{"compound": "Sn4Sb3Te", "space_group": "Cmmm, #65", "system": "Se-for-Te substitution, site fraction 1/4", "method": "DFT (PBEsol)", "substitution energy [eV]": -0.21}
{"compound": "A15 Ta3Au", "space_group": "Pm-3n", "system": "Y substituting for Au, 1 in 8", "method": "DFT (PBEsol)", "substitution energy [eV]": 2.15}
{"compound": "Sc6RuTe2", "space_group": "P31m, #157", "system": "Hf-for-Sc substitution (11-fold site), site fraction 1/18", "method": "rev-vdW-DF2", "remark": "doubtful: it includes the strain energy of another functional's geometry", "substitution energy [eV]": 0.78}
{"compound": "Heusler NbNi2Ga", "space_group": "Fm-3m", "system": "Ta substituting for Nb, 1 in 8", "method": "DFT (PBEsol)", "substitution energy [eV]": -0.03}
{"compound": "NiCu4Al2", "space_group": "R3m, #160", "system": "(11-20) surface, film thickness 6.6 Å", "method": "HSE06 hybrid DFT", "remark": "doubtful: it includes the strain energy of another functional's geometry", "surface energy [J/m²]": 1.37}
{"compound": "Pt4Pd3Al", "space_group": "Fmmm, #69", "method": "HSEsol", "density of states within about 0.4 eV of the Fermi level [states/eV per atom]": 0.722}
{"compound": "MoCu", "space_group": "P4/mmm, #123", "method": "HISS", "density of states within about 0.2 eV of the Fermi level [states/eV per atom]": 0.596, "mean Fermi velocity [10⁵ m/s]": 6.852}
{"compound": "Ta2Rh2In", "system": "(001)-oriented film, thickness ≈ 8 Å, indices referred to the ordered cell, V substituted for the outermost Ta", "method": "PBEsol+SOC", "work function [eV]": 3.90}
{"compound": "Al3B3N3Sb2P", "space_group": "P31m", "method": "r2SCAN meta-GGA", "volume [Å³ per atom]": 13.4}
{"compound": "TiTa2NbCo8", "space_group": "Cm, #8", "system": "Zr-for-Ta substitution (next to 12 Co, 3 Ta and 1 Ti), site fraction 1/6", "method": "r2SCAN meta-GGA", "substitution energy [eV]": -0.18}
{"compound": "MgNiO2", "space_group": "P-6m2, #187", "method": "r2SCAN meta-GGA", "volume [Å³ per atom]": 10.8}
{"compound": "InGa7P6As2", "space_group": "Cm, #8", "method": "PET-OMat-S (machine-learned potential)", "shear modulus (Hill average) [GPa]": 41.92, "Young's modulus (Hill average) [GPa]": 104.2, "Poisson's ratio (Hill average)": 0.243, "Vickers hardness (empirical estimate) [GPa]": 6.330}
{"compound": "BaSr3Zn2", "space_group": "P4mm, #99", "system": "(110) surface, film thickness 8.3 Å", "method": "r2SCAN meta-GGA", "work function [eV]": 2.66}
{"compound": "Hf5ZrFe2", "space_group": "Cm, #8", "method": "DFT (PBEsol)", "energy of formation [eV per atom]": -0.16}
{"compound": "V2MnPd6", "space_group": "C2/m", "system": "(100) surface, 8.1 Å film", "method": "TM", "work function [eV]": 4.14}
{"compound": "CoNiCu2", "space_group": "R3m, #160", "method": "PET-OMat-S (machine-learned potential)", "volume [Å³ per atom]": 11.3}
{"compound": "SrAgBiSe3", "space_group": "P2_1/m, #11", "system": "(010) surface, film thickness 4.2 Å", "method": "DFT (PBEsol)", "electron affinity [eV]": 3.61}
{"compound": "CsLiHgTe2", "space_group": "I-4m2, #119", "system": "Mn-for-Li substitution, site fraction 1/5", "method": "r2SCAN meta-GGA", "substitution energy [eV]": 1.77}
{"compound": "CuAgAl2S3Te", "space_group": "P1, #1", "method": "DFT-LDA", "energy of formation [eV per atom]": -0.70}
{"compound": "MoPt2SiGe2", "space_group": "Pmc2_1, #26", "system": "(110) surface, film thickness 9.9 Å", "method": "HISS", "computed band gap [eV]": 0.00}
{"compound": "ZrCd", "space_group": "P4/nmm, #129", "system": "(101) surface, film thickness 8.7 Å", "method": "HSE06 hybrid DFT", "work function [eV]": 3.58}
{"compound": "V8Sn", "space_group": "I4/mmm, #139", "method": "r2SCAN meta-GGA", "density of states within about 0.4 eV of the Fermi level [states/eV per atom]": 1.147}
{"compound": "Mg2Sc3Hf", "space_group": "P4/mmm, #123", "method": "PET-MAD-S 1.6 (machine-learned potential)", "bulk modulus [GPa]": 53}
{"compound": "TaCrN", "space_group": "P31m", "system": "(10-10) surface, 17.5 Å film", "method": "HSE06 hybrid DFT", "computed band gap [eV]": 0.00}